Relaxed structures from a DFT study of the reaction WF6 → WF5* + F* (dissociative adsorption) on W(110), with half a layer of O in threefold hollows (2×1)

They can include metastable forms and reference structures, such as a clean host or a free molecule. Learned potentials proposed many of the starting structures, and made any amorphous part.

A slab (F6O8W65), relaxed in r2SCAN+rVV10 with the first 32 atoms held:
79
Lattice="10.9511 0 0 -3.6504 10.3248 0 0 0 25" pbc="T T F"
W 0.913 1.291 6
W 3.65 1.291 6
W 6.388 1.291 6
W 9.126 1.291 6
W 0 3.872 6
W 2.738 3.872 6
W 5.475 3.872 6
W 8.213 3.872 6
W -0.913 6.453 6
W 1.825 6.453 6
W 4.563 6.453 6
W 7.301 6.453 6
W -1.825 9.034 6
W 0.913 9.034 6
W 3.65 9.034 6
W 6.388 9.034 6
W 0 0 8.235
W 2.738 0 8.235
W 5.476 0 8.235
W 8.213 0 8.235
W -0.913 2.581 8.235
W 1.825 2.581 8.235
W 4.563 2.581 8.235
W 7.301 2.581 8.235
W -1.825 5.162 8.235
W 0.913 5.162 8.235
W 3.65 5.162 8.235
W 6.388 5.162 8.235
W -2.738 7.744 8.235
W 0 7.744 8.235
W 2.738 7.744 8.235
W 5.475 7.744 8.235
W 8.202 3.896 10.443
W 7.282 6.481 10.447
W 0.905 1.298 10.495
W 3.649 1.302 10.483
W 6.374 1.304 10.521
W 9.104 1.305 10.457
W -0.006 3.878 10.496
W 2.734 3.871 10.467
W 5.466 3.884 10.502
W -0.92 6.461 10.492
W 1.811 6.454 10.457
W 4.552 6.465 10.498
W -1.836 9.042 10.493
W 0.897 9.04 10.464
W 3.628 9.057 10.511
W 6.359 9.054 10.46
W 9.037 5.252 12.646
W 10.818 0.09 12.663
W 1.834 2.536 12.714
W 4.448 2.616 12.748
W 7.327 2.608 12.675
W 9.939 2.67 12.658
W 0.942 5.122 12.716
W 3.565 5.209 12.666
W 6.413 5.172 12.686
W 0 7.685 12.702
W 5.474 7.738 12.714
W 2.636 7.782 12.655
W 8.098 7.823 12.654
W -0.935 10.265 12.694
W 1.664 10.283 12.731
W 4.564 10.314 12.724
O 1.33 0.881 13.846
O 6.019 3.598 13.845
O -0.491 6.049 13.847
O 4.986 6.085 13.837
O -1.41 8.625 13.843
O 0.427 3.475 13.851
O 4.05 8.659 13.851
O 6.826 1.014 13.97
F 1.577 9.885 14.829
F 4.594 1.881 14.853
W 6.152 1.136 15.867
F 7.835 1.937 15.977
F 3.487 10.024 16.459
F 5.812 2.691 16.798
F 4.932 0.468 17.077

A slab (F6O8W65), relaxed in r2SCAN+rVV10 with the first 32 atoms held:
79
Lattice="10.9511 0 0 -3.6504 10.3248 0 0 0 25" pbc="T T F"
W 0.913 1.291 6
W 3.65 1.291 6
W 6.388 1.291 6
W 9.126 1.291 6
W 0 3.872 6
W 2.738 3.872 6
W 5.475 3.872 6
W 8.213 3.872 6
W -0.913 6.453 6
W 1.825 6.453 6
W 4.563 6.453 6
W 7.301 6.453 6
W -1.825 9.034 6
W 0.913 9.034 6
W 3.65 9.034 6
W 6.388 9.034 6
W 0 0 8.235
W 2.738 0 8.235
W 5.476 0 8.235
W 8.213 0 8.235
W -0.913 2.581 8.235
W 1.825 2.581 8.235
W 4.563 2.581 8.235
W 7.301 2.581 8.235
W -1.825 5.162 8.235
W 0.913 5.162 8.235
W 3.65 5.162 8.235
W 6.388 5.162 8.235
W -2.738 7.744 8.235
W 0 7.744 8.235
W 2.738 7.744 8.235
W 5.475 7.744 8.235
W 0.895 1.304 10.514
W 3.631 1.301 10.455
W 6.382 1.299 10.494
W 9.118 1.302 10.475
W -0.008 3.884 10.504
W 2.721 3.889 10.453
W 5.469 3.881 10.496
W 8.203 3.878 10.464
W -0.922 6.465 10.498
W 1.808 6.473 10.454
W 4.555 6.462 10.497
W 7.283 6.461 10.457
W -1.843 9.05 10.504
W 0.892 9.046 10.458
W 3.643 9.042 10.495
W 6.373 9.046 10.467
W 10.836 0.044 12.725
W 5.362 0.078 12.657
W 1.847 2.561 12.7
W 7.298 2.551 12.703
W 9.925 2.646 12.719
W 4.459 2.664 12.652
W 0.931 5.143 12.705
W 6.408 5.133 12.716
W 3.556 5.247 12.654
W 9.031 5.241 12.657
W 0.009 7.719 12.717
W 5.487 7.708 12.71
W 2.631 7.822 12.658
W 8.112 7.813 12.662
W -0.899 10.297 12.708
W 4.551 10.286 12.695
O 1.387 0.941 13.846
O 6.808 0.903 13.841
O 0.484 3.529 13.848
O 5.891 3.482 13.849
O 4.076 8.643 13.848
O -0.495 6.067 13.851
O 4.983 6.061 13.851
O -1.416 8.649 13.857
F 9.454 2.306 15.043
F 6.648 10.205 15.082
F 8.153 0.492 16.396
F 0.639 1.76 16.438
W 9.878 1.113 16.506
F 9.392 2.366 17.768
F 6.673 10.194 17.789

A slab (F6O8W65, net moment 0.8 μB), relaxed in r2SCAN+rVV10 with the first 32 atoms held:
79
Lattice="10.9511 0 0 -3.6504 10.3248 0 0 0 25" pbc="T T F"
W 0.913 1.291 6
W 3.65 1.291 6
W 6.388 1.291 6
W 9.126 1.291 6
W 0 3.872 6
W 2.738 3.872 6
W 5.475 3.872 6
W 8.213 3.872 6
W -0.913 6.453 6
W 1.825 6.453 6
W 4.563 6.453 6
W 7.301 6.453 6
W -1.825 9.034 6
W 0.913 9.034 6
W 3.65 9.034 6
W 6.388 9.034 6
W 0 0 8.235
W 2.738 0 8.235
W 5.476 0 8.235
W 8.213 0 8.235
W -0.913 2.581 8.235
W 1.825 2.581 8.235
W 4.563 2.581 8.235
W 7.301 2.581 8.235
W -1.825 5.162 8.235
W 0.913 5.162 8.235
W 3.65 5.162 8.235
W 6.388 5.162 8.235
W -2.738 7.744 8.235
W 0 7.744 8.235
W 2.738 7.744 8.235
W 5.475 7.744 8.235
W 2.723 3.892 10.449
W 0.894 1.309 10.516
W 3.631 1.302 10.452
W 6.385 1.298 10.492
W 9.125 1.299 10.483
W -0.006 3.887 10.501
W 5.471 3.88 10.495
W 8.207 3.875 10.465
W -0.923 6.465 10.497
W 1.808 6.475 10.452
W 4.555 6.462 10.496
W 7.282 6.46 10.455
W 0.891 9.045 10.455
W 3.644 9.041 10.495
W 6.374 9.046 10.471
W -1.848 9.053 10.506
W 4.459 2.664 12.648
W 5.356 0.073 12.652
W 7.298 2.547 12.702
W 1.849 2.564 12.694
W 9.925 2.635 12.741
W 0.932 5.145 12.7
W 6.411 5.129 12.715
W 3.557 5.245 12.65
W 9.034 5.237 12.655
W 0.007 7.719 12.716
W 5.484 7.701 12.708
W 2.629 7.82 12.658
W 8.111 7.806 12.659
W -0.901 10.297 12.703
W 4.545 10.279 12.694
W 10.834 0.026 12.761
O 6.796 0.899 13.828
O 1.413 0.957 13.847
O 0.499 3.54 13.848
O 5.892 3.478 13.845
O -0.497 6.066 13.847
O 4.982 6.056 13.848
O 4.071 8.636 13.845
O -1.42 8.647 13.854
F 9.423 2.349 14.923
F 6.693 10.189 14.935
F 8.173 0.428 16.196
F 0.605 1.791 16.337
W 9.862 1.107 16.432
F 9.306 2.318 17.717
F 6.664 10.19 17.729

A slab (F6O8W65), relaxed in r2SCAN+rVV10 with the first 32 atoms held:
79
Lattice="10.9511 0 0 -3.6504 10.3248 0 0 0 25" pbc="T T F"
W 0.913 1.291 6
W 3.65 1.291 6
W 6.388 1.291 6
W 9.126 1.291 6
W 0 3.872 6
W 2.738 3.872 6
W 5.475 3.872 6
W 8.213 3.872 6
W -0.913 6.453 6
W 1.825 6.453 6
W 4.563 6.453 6
W 7.301 6.453 6
W -1.825 9.034 6
W 0.913 9.034 6
W 3.65 9.034 6
W 6.388 9.034 6
W 0 0 8.235
W 2.738 0 8.235
W 5.476 0 8.235
W 8.213 0 8.235
W -0.913 2.581 8.235
W 1.825 2.581 8.235
W 4.563 2.581 8.235
W 7.301 2.581 8.235
W -1.825 5.162 8.235
W 0.913 5.162 8.235
W 3.65 5.162 8.235
W 6.388 5.162 8.235
W -2.738 7.744 8.235
W 0 7.744 8.235
W 2.738 7.744 8.235
W 5.475 7.744 8.235
W 0.895 1.306 10.504
W 3.63 1.302 10.458
W 6.38 1.299 10.495
W 9.111 1.302 10.467
W -0.017 3.886 10.513
W 2.718 3.882 10.455
W 5.469 3.88 10.494
W 8.206 3.883 10.476
W -0.921 6.465 10.504
W 1.809 6.471 10.453
W 4.556 6.462 10.495
W 7.291 6.46 10.464
W -1.835 9.046 10.498
W 3.642 9.044 10.497
W 6.37 9.043 10.456
W 0.895 9.053 10.455
W 5.369 0.079 12.659
W 10.851 0.07 12.662
W 7.288 2.542 12.694
W 1.839 2.554 12.708
W 9.924 2.624 12.726
W 4.449 2.659 12.657
W 0.935 5.143 12.7
W 6.385 5.133 12.702
W 3.546 5.246 12.652
W 9.012 5.225 12.72
W 0.019 7.725 12.705
W 5.496 7.715 12.715
W 2.644 7.828 12.655
W 8.118 7.822 12.657
W -0.903 10.3 12.717
W 4.574 10.29 12.71
O 6.814 0.9 13.848
O 0.476 3.523 13.846
O 5.896 3.485 13.84
O -0.428 6.11 13.849
O 4.979 6.063 13.848
O 1.321 0.906 13.857
O -1.407 8.648 13.851
O 4.071 8.643 13.852
F 8.544 4.88 15.035
F 9.387 2.454 15.07
F 7.238 3.062 16.376
F -0.276 4.329 16.437
W 8.962 3.684 16.498
F 9.397 2.436 17.782
F 8.474 4.936 17.761

A slab (F6O8W65, net moment 0.8 μB), relaxed in r2SCAN+rVV10 with the first 32 atoms held:
79
Lattice="10.9511 0 0 -3.6504 10.3248 0 0 0 25" pbc="T T F"
W 0.913 1.291 6
W 3.65 1.291 6
W 6.388 1.291 6
W 9.126 1.291 6
W 0 3.872 6
W 2.738 3.872 6
W 5.475 3.872 6
W 8.213 3.872 6
W -0.913 6.453 6
W 1.825 6.453 6
W 4.563 6.453 6
W 7.301 6.453 6
W -1.825 9.034 6
W 0.913 9.034 6
W 3.65 9.034 6
W 6.388 9.034 6
W 0 0 8.235
W 2.738 0 8.235
W 5.476 0 8.235
W 8.213 0 8.235
W -0.913 2.581 8.235
W 1.825 2.581 8.235
W 4.563 2.581 8.235
W 7.301 2.581 8.235
W -1.825 5.162 8.235
W 0.913 5.162 8.235
W 3.65 5.162 8.235
W 6.388 5.162 8.235
W -2.738 7.744 8.235
W 0 7.744 8.235
W 2.738 7.744 8.235
W 5.475 7.744 8.235
W 1.81 6.473 10.45
W 0.89 1.31 10.506
W 3.629 1.302 10.455
W 6.382 1.298 10.495
W 9.112 1.303 10.471
W -0.019 3.89 10.516
W 2.719 3.883 10.452
W 5.472 3.879 10.492
W 8.212 3.881 10.482
W -0.918 6.468 10.501
W 4.559 6.461 10.495
W 7.295 6.456 10.465
W -1.836 9.046 10.497
W 3.643 9.043 10.496
W 6.37 9.041 10.455
W 0.895 9.056 10.452
W 3.546 5.245 12.647
W 5.366 0.077 12.657
W 10.849 0.062 12.659
W 7.283 2.535 12.694
W 1.837 2.554 12.704
W 4.444 2.655 12.653
W 0.936 5.145 12.693
W 6.385 5.129 12.702
W 9.012 5.216 12.741
W 0.019 7.726 12.7
W 5.498 7.711 12.715
W 2.644 7.826 12.651
W 8.121 7.818 12.655
W -0.906 10.3 12.715
W 4.571 10.283 12.708
W 9.921 2.607 12.761
O 6.809 0.893 13.844
O 0.5 3.538 13.846
O 5.884 3.481 13.829
O -0.414 6.121 13.848
O 4.979 6.059 13.844
O -1.409 8.648 13.847
O 4.07 8.637 13.849
O 1.317 0.904 13.854
F 9.433 2.442 14.938
F 8.514 4.928 14.925
F 7.263 3.009 16.194
F -0.307 4.372 16.34
W 8.952 3.685 16.432
F 9.408 2.442 17.727
F 8.389 4.893 17.718

A slab (F6O8W65), relaxed in r2SCAN+rVV10 with the first 32 atoms held:
79
Lattice="10.9511 0 0 -3.6504 10.3248 0 0 0 25" pbc="T T F"
W 0.913 1.291 6
W 3.65 1.291 6
W 6.388 1.291 6
W 9.126 1.291 6
W 0 3.872 6
W 2.738 3.872 6
W 5.476 3.872 6
W 8.213 3.872 6
W -0.913 6.453 6
W 1.825 6.453 6
W 4.563 6.453 6
W 7.301 6.453 6
W -1.825 9.034 6
W 0.913 9.034 6
W 3.65 9.034 6
W 6.388 9.034 6
W 0 0 8.235
W 2.738 0 8.235
W 5.476 0 8.235
W 8.213 0 8.235
W -0.913 2.581 8.235
W 1.825 2.581 8.235
W 4.563 2.581 8.235
W 7.301 2.581 8.235
W -1.825 5.162 8.235
W 0.913 5.162 8.235
W 3.65 5.162 8.235
W 6.388 5.162 8.235
W -2.738 7.744 8.235
W 0 7.744 8.235
W 2.738 7.744 8.235
W 5.476 7.744 8.235
W 0.903 1.302 10.498
W 3.633 1.311 10.455
W 6.38 1.3 10.497
W 9.108 1.298 10.456
W -0.018 3.888 10.504
W 2.717 3.883 10.457
W 5.468 3.879 10.495
W 8.199 3.883 10.467
W -0.93 6.467 10.513
W 1.805 6.464 10.454
W 4.557 6.462 10.493
W 7.294 6.464 10.475
W -1.833 9.047 10.504
W 3.644 9.043 10.495
W 6.378 9.041 10.463
W 0.896 9.052 10.453
W 5.381 0.084 12.654
W 10.856 0.077 12.657
W 7.312 2.544 12.708
W 1.835 2.557 12.717
W 9.938 2.649 12.661
W 4.457 2.661 12.661
W 0.925 5.135 12.707
W 6.375 5.123 12.692
W 3.536 5.241 12.656
W 9.01 5.204 12.727
W 0.022 7.724 12.699
W 5.474 7.713 12.703
W 2.634 7.827 12.652
W 8.1 7.807 12.718
W -0.895 10.306 12.705
W 4.584 10.294 12.715
O 5.905 3.481 13.848
O -0.435 6.107 13.847
O 4.982 6.065 13.838
O 4.067 8.643 13.849
O -1.345 8.69 13.848
O 1.33 0.905 13.85
O 6.809 0.898 13.851
O 0.408 3.486 13.857
F 8.489 5.012 15.041
F 7.628 7.433 15.056
F 6.318 5.559 16.323
W 8.029 6.205 16.494
F -1.21 6.859 16.474
F 8.463 4.932 17.754
F 7.503 7.416 17.78

A slab (F6O8W65, net moment 0.8 μB), relaxed in r2SCAN+rVV10 with the first 32 atoms held:
79
Lattice="10.9511 0 0 -3.6504 10.3248 0 0 0 25" pbc="T T F"
W 0.913 1.291 6
W 3.65 1.291 6
W 6.388 1.291 6
W 9.126 1.291 6
W 0 3.872 6
W 2.738 3.872 6
W 5.476 3.872 6
W 8.213 3.872 6
W -0.913 6.453 6
W 1.825 6.453 6
W 4.563 6.453 6
W 7.301 6.453 6
W -1.825 9.034 6
W 0.913 9.034 6
W 3.65 9.034 6
W 6.388 9.034 6
W 0 0 8.235
W 2.738 0 8.235
W 5.476 0 8.235
W 8.213 0 8.235
W -0.913 2.581 8.235
W 1.825 2.581 8.235
W 4.563 2.581 8.235
W 7.301 2.581 8.235
W -1.825 5.162 8.235
W 0.913 5.162 8.235
W 3.65 5.162 8.235
W 6.388 5.162 8.235
W -2.738 7.744 8.235
W 0 7.744 8.235
W 2.738 7.744 8.235
W 5.476 7.744 8.235
W 0.898 9.055 10.449
W 0.903 1.302 10.496
W 3.633 1.313 10.452
W 6.38 1.3 10.496
W 9.108 1.297 10.454
W -0.022 3.891 10.505
W 2.716 3.882 10.455
W 5.469 3.879 10.494
W 8.2 3.884 10.469
W -0.931 6.472 10.515
W 1.807 6.464 10.451
W 4.56 6.46 10.491
W 7.299 6.462 10.482
W -1.831 9.049 10.501
W 3.646 9.042 10.495
W 6.382 9.037 10.464
W 5.382 0.083 12.65
W 2.634 7.826 12.647
W 10.859 0.074 12.655
W 7.309 2.539 12.707
W 1.831 2.556 12.715
W 9.936 2.643 12.658
W 4.453 2.659 12.658
W 0.924 5.136 12.703
W 6.371 5.117 12.693
W 3.531 5.235 12.652
W 0.024 7.728 12.692
W 5.472 7.71 12.701
W 8.099 7.798 12.741
W -0.893 10.307 12.7
W 4.586 10.292 12.715
W 9.01 5.188 12.761
O 1.327 0.904 13.847
O 6.808 0.894 13.848
O 5.897 3.474 13.844
O -0.412 6.121 13.846
O 4.971 6.062 13.828
O 4.067 8.641 13.844
O -1.326 8.702 13.848
O 0.404 3.485 13.853
F 8.525 5.021 14.934
F 7.603 7.506 14.924
F 6.353 5.585 16.189
F -1.218 6.949 16.339
W 8.041 6.263 16.432
F 8.49 5.016 17.725
F 7.481 7.467 17.722

A slab (F6O8W65), relaxed in r2SCAN+rVV10 with the first 32 atoms held:
79
Lattice="10.9511 0 0 -3.6504 10.3248 0 0 0 25" pbc="T T F"
W 0.913 1.291 6
W 3.65 1.291 6
W 6.388 1.291 6
W 9.126 1.291 6
W 0 3.872 6
W 2.738 3.872 6
W 5.475 3.872 6
W 8.213 3.872 6
W -0.913 6.453 6
W 1.825 6.453 6
W 4.563 6.453 6
W 7.301 6.453 6
W -1.825 9.034 6
W 0.913 9.034 6
W 3.65 9.034 6
W 6.388 9.034 6
W 0 0 8.235
W 2.738 0 8.235
W 5.476 0 8.235
W 8.213 0 8.235
W -0.913 2.581 8.235
W 1.825 2.581 8.235
W 4.563 2.581 8.235
W 7.301 2.581 8.235
W -1.825 5.162 8.235
W 0.913 5.162 8.235
W 3.65 5.162 8.235
W 6.388 5.162 8.235
W -2.738 7.744 8.235
W 0 7.744 8.235
W 2.738 7.744 8.235
W 5.475 7.744 8.235
W 0.896 1.299 10.498
W 3.618 1.309 10.463
W 6.377 1.295 10.49
W 9.11 1.283 10.454
W -0.008 3.88 10.522
W 2.718 3.887 10.456
W 5.47 3.883 10.489
W 8.207 3.887 10.461
W -0.916 6.467 10.505
W 1.814 6.476 10.456
W 4.56 6.463 10.499
W 7.301 6.453 10.469
W -1.834 9.044 10.501
W 3.643 9.042 10.496
W 6.375 9.037 10.461
W 0.893 9.057 10.453
W 9.901 2.585 12.624
W 4.434 2.681 12.645
W 2.731 0 12.718
W 5.362 0.075 12.654
W 10.852 0.09 12.669
W 7.272 2.514 12.676
W 1.85 2.61 12.749
W 6.416 5.124 12.705
W 0.952 5.169 12.674
W 9.057 5.193 12.733
W 3.582 5.265 12.663
W 0.022 7.736 12.706
W 5.52 7.717 12.716
W 8.132 7.785 12.659
W 2.655 7.853 12.658
W 4.576 10.275 12.718
O 6.794 0.876 13.844
O 5.909 3.456 13.832
O -0.41 6.129 13.848
O 5.023 6.073 13.844
O -1.407 8.666 13.838
O 1.302 0.939 13.872
O 4.078 8.635 13.858
F 9.385 3.742 14.305
O 1.173 3.781 14.332
F 2.91 5.154 15.601
F 2.833 2.535 15.876
W 1.607 3.911 16.153
F 0.429 5.293 16.439
F 0.349 2.67 16.685
F 2.284 4.068 17.87

A slab (F6O8W65), relaxed in r2SCAN+rVV10 with the first 32 atoms held:
79
Lattice="10.9511 0 0 -3.6504 10.3248 0 0 0 25" pbc="T T F"
W 0.913 1.291 6
W 3.65 1.291 6
W 6.388 1.291 6
W 9.126 1.291 6
W 0 3.872 6
W 2.738 3.872 6
W 5.475 3.872 6
W 8.213 3.872 6
W -0.913 6.453 6
W 1.825 6.453 6
W 4.563 6.453 6
W 7.301 6.453 6
W -1.825 9.034 6
W 0.913 9.034 6
W 3.65 9.034 6
W 6.388 9.034 6
W 0 0 8.235
W 2.738 0 8.235
W 5.476 0 8.235
W 8.213 0 8.235
W -0.913 2.581 8.235
W 1.825 2.581 8.235
W 4.563 2.581 8.235
W 7.301 2.581 8.235
W -1.825 5.162 8.235
W 0.913 5.162 8.235
W 3.65 5.162 8.235
W 6.388 5.162 8.235
W -2.738 7.744 8.235
W 0 7.744 8.235
W 2.738 7.744 8.235
W 5.475 7.744 8.235
W 0.896 1.3 10.494
W 3.616 1.307 10.464
W 6.375 1.296 10.49
W 9.107 1.285 10.453
W -0.009 3.878 10.514
W 2.722 3.891 10.467
W 5.463 3.889 10.493
W 8.205 3.886 10.456
W -0.915 6.467 10.5
W 1.825 6.468 10.468
W 4.562 6.464 10.504
W 7.302 6.455 10.465
W -1.833 9.043 10.5
W 3.644 9.042 10.494
W 6.378 9.045 10.453
W 0.895 9.054 10.452
W 9.9 2.591 12.62
W 4.428 2.67 12.639
W 5.364 0.072 12.656
W 10.852 0.092 12.663
W 7.265 2.516 12.675
W 1.837 2.599 12.75
W 6.413 5.126 12.695
W 0.927 5.152 12.657
W 3.57 5.243 12.745
W 9.047 5.189 12.724
W 0.029 7.732 12.704
W 5.526 7.727 12.699
W 8.137 7.789 12.65
W 2.662 7.852 12.655
W -0.918 10.318 12.717
W 4.574 10.28 12.716
O 6.79 0.876 13.847
O 5.899 3.456 13.83
O -0.42 6.117 13.837
O 5.092 6.126 13.847
O -1.401 8.66 13.837
O 1.303 0.924 13.872
O 4.086 8.637 13.854
F 9.355 3.733 14.307
O 1.159 3.75 14.359
F 3.225 4.955 15.028
F 2.778 2.492 15.926
W 1.819 4.076 16.066
F 0.998 5.718 16.201
F 0.497 3.257 17.038
F 2.886 4.477 17.53

A slab (F6O8W65), relaxed in r2SCAN+rVV10 with the first 32 atoms held:
79
Lattice="10.9511 0 0 -3.6504 10.3248 0 0 0 25" pbc="T T F"
W 0.913 1.291 6
W 3.65 1.291 6
W 6.388 1.291 6
W 9.126 1.291 6
W 0 3.872 6
W 2.738 3.872 6
W 5.475 3.872 6
W 8.213 3.872 6
W -0.913 6.453 6
W 1.825 6.453 6
W 4.563 6.453 6
W 7.301 6.453 6
W -1.825 9.034 6
W 0.913 9.034 6
W 3.65 9.034 6
W 6.388 9.034 6
W 0 0 8.235
W 2.738 0 8.235
W 5.476 0 8.235
W 8.213 0 8.235
W -0.913 2.581 8.235
W 1.825 2.581 8.235
W 4.563 2.581 8.235
W 7.301 2.581 8.235
W -1.825 5.162 8.235
W 0.913 5.162 8.235
W 3.65 5.162 8.235
W 6.388 5.162 8.235
W -2.738 7.744 8.235
W 0 7.744 8.235
W 2.738 7.744 8.235
W 5.475 7.744 8.235
W 8.2 3.886 10.44
W 7.282 6.467 10.432
W 6.37 9.047 10.449
W 0.921 1.285 10.501
W 3.64 1.29 10.484
W 6.386 1.32 10.495
W 9.115 1.301 10.454
W -0.001 3.871 10.489
W 2.74 3.871 10.466
W 5.468 3.885 10.492
W -0.923 6.451 10.482
W 1.806 6.464 10.466
W 4.543 6.479 10.494
W -1.828 9.035 10.497
W 0.892 9.031 10.488
W 3.636 9.054 10.518
W 9.044 5.244 12.626
W 3.554 5.261 12.644
W 8.12 7.816 12.625
W 10.853 0.058 12.655
W 5.431 0.185 12.675
W 1.831 2.535 12.707
W 7.337 2.576 12.684
W 9.94 2.657 12.653
W 0.927 5.102 12.692
W 6.407 5.154 12.675
W 0.005 7.699 12.735
W 5.469 7.74 12.704
W 2.647 7.773 12.745
W 4.596 10.298 12.74
W 4.469 2.627 12.768
W -0.873 10.296 12.82
O 1.271 0.916 13.847
O 0.426 3.468 13.835
O 6.038 3.585 13.838
O -0.491 5.996 13.84
O 4.995 6.076 13.83
O -1.478 8.556 13.855
O 4.094 8.662 13.89
O 6.918 0.94 13.992
F 1.368 7.93 14.374
F 3.517 0.019 14.849
F 4.027 2.534 14.887
W 5.246 0.974 15.328
F 2.388 9.784 15.961
F 6.375 2.239 16.059
F 4.228 0.987 16.888

A slab (F6O8W65), relaxed in r2SCAN+rVV10 with the first 32 atoms held:
79
Lattice="10.9511 0 0 -3.6504 10.3248 0 0 0 25" pbc="T T F"
W 0.913 1.291 6
W 3.65 1.291 6
W 6.388 1.291 6
W 9.126 1.291 6
W 0 3.872 6
W 2.738 3.872 6
W 5.476 3.872 6
W 8.213 3.872 6
W -0.913 6.453 6
W 1.825 6.453 6
W 4.563 6.453 6
W 7.301 6.453 6
W -1.825 9.034 6
W 0.913 9.034 6
W 3.65 9.034 6
W 6.388 9.034 6
W 0 0 8.235
W 2.738 0 8.235
W 5.476 0 8.235
W 8.213 0 8.235
W -0.913 2.581 8.235
W 1.825 2.581 8.235
W 4.563 2.581 8.235
W 7.301 2.581 8.235
W -1.825 5.162 8.235
W 0.913 5.162 8.235
W 3.65 5.162 8.235
W 6.388 5.162 8.235
W -2.738 7.744 8.235
W 0 7.744 8.235
W 2.738 7.744 8.235
W 5.476 7.744 8.235
W 9.119 1.308 10.448
W 8.192 3.891 10.432
W 6.368 9.048 10.444
W 0.909 1.293 10.48
W 3.651 1.287 10.463
W 6.381 1.304 10.498
W -0.005 3.875 10.477
W 2.732 3.881 10.475
W 5.458 3.884 10.509
W -0.932 6.447 10.454
W 1.806 6.466 10.475
W 4.536 6.483 10.513
W 7.275 6.474 10.459
W -1.83 9.033 10.493
W 0.92 9.047 10.505
W 3.632 9.053 10.536
W 10.867 0.078 12.644
W 9.957 2.686 12.631
W 9.017 5.243 12.613
W 1.814 2.517 12.689
W 4.51 2.579 12.685
W 7.347 2.59 12.662
W 0.881 5.131 12.679
W 6.391 5.147 12.706
W 3.513 5.285 12.694
W -0.027 7.687 12.702
W 5.488 7.729 12.711
W 8.093 7.864 12.657
W -0.933 10.275 12.699
W 4.599 10.306 12.69
W 5.349 0.112 12.82
W 2.628 7.696 12.846
O 6.994 1.029 13.839
O 0.442 3.473 13.827
O 5.947 3.488 13.822
O -0.519 5.98 13.833
O 1.336 0.897 13.858
O 5.011 6.09 13.87
O 4.124 8.702 13.867
O -1.385 8.587 13.967
F 3.41 3.601 14.167
F 1.989 7.67 14.888
F 1.627 10.165 14.902
W 0.253 8.768 15.273
F -0.784 10.16 15.907
F -0.621 7.343 16.024
F 1.196 8.777 16.881

A slab (F6O8W65), relaxed in r2SCAN+rVV10 with the first 32 atoms held:
79
Lattice="10.9511 0 0 -3.6504 10.3248 0 0 0 25" pbc="T T F"
W 0.913 1.291 6
W 3.65 1.291 6
W 6.388 1.291 6
W 9.126 1.291 6
W 0 3.872 6
W 2.738 3.872 6
W 5.475 3.872 6
W 8.213 3.872 6
W -0.913 6.453 6
W 1.825 6.453 6
W 4.563 6.453 6
W 7.301 6.453 6
W -1.825 9.034 6
W 0.913 9.034 6
W 3.65 9.034 6
W 6.388 9.034 6
W 0 0 8.235
W 2.738 0 8.235
W 5.476 0 8.235
W 8.213 0 8.235
W -0.913 2.581 8.235
W 1.825 2.581 8.235
W 4.563 2.581 8.235
W 7.301 2.581 8.235
W -1.825 5.162 8.235
W 0.913 5.162 8.235
W 3.65 5.162 8.235
W 6.388 5.162 8.235
W -2.738 7.744 8.235
W 0 7.744 8.235
W 2.738 7.744 8.235
W 5.475 7.744 8.235
W 8.201 3.898 10.447
W 7.284 6.484 10.442
W 0.909 1.298 10.494
W 3.644 1.307 10.464
W 6.376 1.307 10.526
W 9.1 1.309 10.462
W 0 3.877 10.496
W 2.748 3.865 10.478
W 5.472 3.884 10.505
W 1.813 6.447 10.457
W -0.915 6.461 10.491
W 4.552 6.467 10.496
W -1.837 9.042 10.488
W 0.896 9.029 10.451
W 3.632 9.05 10.504
W 6.351 9.06 10.464
W 9.96 2.685 12.649
W 9.046 5.258 12.647
W 8.098 7.825 12.647
W 1.645 10.296 12.615
W 10.811 0.099 12.658
W 1.859 2.531 12.716
W 7.334 2.603 12.692
W 0.954 5.118 12.716
W 3.568 5.21 12.66
W 6.421 5.186 12.679
W 0.005 7.667 12.704
W 2.651 7.764 12.665
W 5.474 7.757 12.71
W -0.933 10.255 12.69
W 8.217 0.033 12.772
W 4.506 2.55 12.813
O 1.333 0.866 13.838
O 0.446 3.464 13.848
O 6.026 3.64 13.832
O 4.999 6.099 13.824
O -1.413 8.612 13.835
O -0.485 6.042 13.853
O 4.033 8.669 13.851
O 7.33 1.23 14.334
F 1.806 9.973 14.675
F 4.722 1.853 14.795
W 6.372 1.064 15.947
F 6.112 2.815 16.466
F 3.345 9.726 16.458
F 7.93 1.466 16.874
F 4.934 0.64 17.027
